Simulation summary

Ca7Ag16CuSe16 (Cm) by r2SCANh -> calculated band gap 0.00 eV
La5Ir19P12 (No. 189) by r2SCAN -> shear modulus 78 GPa, Young's modulus 209 GPa
CaLaCrTiO6 (No. 7), (010)-oriented surface by PET-MAD -> adsorption energy of whole CH4 by a learned potential, which relaxed the structures -0.37 eV
Zr3RhS (Cmcm) by r2SCAN -> shear modulus 63 GPa, Young's modulus 164 GPa
Pb5V3O12F (P63/m) by r2SCAN -> formation energy -2.12 eV/atom
Ti3BeP2 (Pnma) by r2SCAN+rVV10 -> formation energy -1.10 eV/atom
perovskite SrFeO3, ion: O, by: vacancy, directions: 1 by r2SCAN+U (on a learned potential's structures, which DFT didn't relax again where its forces were small, with any size correction from that potential's own relaxations) -> migration barrier for O by vacancies along the easiest path 0.80 eV
Y8Sc23VO48 (No. 3) by r2SCAN (remark: the magnetic order is undecided) -> largest atomic moment 1.53 μB, magnetisation 0.02 T, lead of parallel spins over the best other order 0.0 meV per magnetic atom